First-principles data

formula, space group, system, theory, result, observed
TcK2OCl4, "P4/mmm, #123", -, r2SCAN+rVV10, density 2.89 g/cm3; signed distance to the hull of all other phases (positive above) 43 meV/atom; cohesive energy 3.89 eV/atom, -
CuLaCaO4, "I4mm, #107", nonmagnetic calculation, r²SCAN, density 5.83 g/cm3; cohesive energy 5.52 eV/atom; DOS(E_F) 0.252 per eV per atom, -
RhVO4, Cmm2, -, r²SCAN, density 5.90 g/cm3; cohesive energy 5.41 eV/atom; DOS(E_F) 0.113 per eV per atom, -
BeCl2, "P2_1/c, #14", -, r2SCAN+rVV10, density 2.15 g/cm3; cohesive energy 3.85 eV/atom, "BeCl2 (phase not stated): density 1.9 g/cm³ (specific gravity), cohesive energy 1058.1 kJ/mol (298.15 K, enthalpy of atomisation at 298 K)"